Simulation summary

With HSE06, we obtain for SiO2 (C2) (-2.4% biaxial strain in the (010) plane, other dimensions held) a calculated bandgap energy of 7.59 eV. Experimentally, unstrained SiO2 (phase not stated) has a band gap of 9.0 eV (300 K).
Calculations on Ba4AsBiO (I4mm) with HSE06 yield a calculated bandgap energy of 1.14 eV.
Calculations on MoCoRh5Pb (Pmmm) (on the lattice of MoCoRh5Ga) with PBEsol yield a calculated bandgap energy of 0.00 eV.
With sX-LDA, we obtain for Hf3ZrO8 (I-42m) a calculated bandgap energy of 5.84 eV.
Calculations on Ge3 Si1 W8 (P422) with AM05 yield a calculated bandgap energy of 0.00 eV.
With WC, we obtain for Mn2CoSn (F-43m) (+2% biaxial strain in the (111) plane, other dimensions held) a calculated bandgap energy of 0.00 eV.
Calculations on Cu2SiS2Se (Imm2) with GW (G0W0@r2SCAN) yield a calculated bandgap energy of 0.92 eV.
Calculations on Al2 B6 N5 P3 (P3m1) with M06 yield a calculated bandgap energy of 1.93 eV.
Calculations on KInSi (P-6m2) with PBEsol (remark: doubtful: the gap is so narrow that the bands may be crossed or inverted) yield a calculated bandgap energy of 0.06 eV.
Calculations on Ba1 Br2 O2 Pb1 Zn1 (Cm) with r²SCAN yield a calculated bandgap energy of 3.33 eV.
With HSE06, we obtain for Co2 Nb1 Pt1 (Fm-3m) a calculated bandgap energy of 0.00 eV.
Calculations on Co2ZnGe2 (P-3m1) (on the lattice of Co2SiGe2) with HSE06 yield a calculated bandgap energy of 0.00 eV.
Calculations on Ir2 Nb2 Sr1 (I4/mmm) with HISS yield a calculated bandgap energy of 0.00 eV.
Calculations on In2AlGaB2N6 (P1) (at 4.5 GPa) with r²SCAN yield a calculated bandgap energy of 2.10 eV.
With HSE06, we obtain for Ga2 Mg1 Sc3 (P4/mmm) (in the unit cell of Sc3ZnGa2) a calculated bandgap energy of 0.00 eV.
Calculations on B4PAsSb2 (Amm2) with HSE06 yield a calculated bandgap energy of 1.30 eV.
Calculations on InAl3Sb4 (P3m1) with HSE06 yield a calculated bandgap energy of 1.18 eV.
Calculations on Nb2 O7 Pb2 (C2/m) with DD-r2SCANH+SOC yield a calculated bandgap energy of 4.24 eV.
Calculations on CoB (Pnma) (+4.5% shear strain between [001] and [010]) with rVV10 yield a calculated bandgap energy of 0.00 eV. When unstrained CoB (Pnma) is measured, the band gap is 0 eV (a metal, no gap).
Calculations on Lu2 S2 Te1 (P-3m1) (in the unit cell of La2S2Te) with r2SCANh yield a calculated bandgap energy of 2.49 eV.
With PBEsol+DMFT, we obtain for Au1 Co2 Fe2 Ti1 (Imm2) (+2% (001) biaxial strain, out-of-plane dimension fixed) a calculated bandgap energy of 0.00 eV.
Calculations on C5 Cr1 Si2 W2 (P3m1) with HSE06 yield a calculated bandgap energy of 0.00 eV.
With DD-r2SCANH+SOC, we obtain for MgAl2SnO6 (R3) a calculated bandgap energy of 6.76 eV.
Calculations on As1 Li2 Na1 (R3m) (in the unit cell of NaLi2P) with PBEsol yield a calculated bandgap energy of 0.21 eV.